Computed values

Within PBEsol, monoclinic lanthanum niobate (pressure: 8 GPa) is found to have a longest La–neighbour distance in the first coordination sphere of 2.510 Å and a (V − V0)/V0 of -5.273 %.